Calculated properties

Ca3La4, (101) film, about 11 Å thick ({771} on the underlying cubic axes), with Sr for the outermost Ca
functional: HSE06 hybrid DFT
theoretical band-gap energy: 0.0 eV

Nb3Mo5 (space group Im-3m)
functional: r2SCAN+rVV10
theoretical band-gap energy: 0.0 eV

VW8(110) slab (space group I4/mmm, No. 139), 19.9 Å film
functional: HSEsol
theoretical band-gap energy: 0.0 eV

NaSO4(001) slab (space group P-1, No. 2), 17.3 Å film
functional: HSE06 hybrid DFT
theoretical band-gap energy: 6.7 eV

NbMo5 (space group C2/m), (010) surface, 6.7 Å film
functional: HSE06 hybrid DFT
theoretical band-gap energy: 0.0 eV

ordered Cs2Rb0.5Na0.5As (space group Amm2, No. 38)
functional: OFR2
remark: doubtful: so small a gap may close between the k-points
theoretical band-gap energy: 0.0 eV

Ca4Mg(110) slab (space group I4/m, No. 87), 20.3 Å film
functional: HISS
theoretical band-gap energy: 0.0 eV

BaSr2Bi2 (space group P-3m1)
functional: QSGW
theoretical band-gap energy: 1.1 eV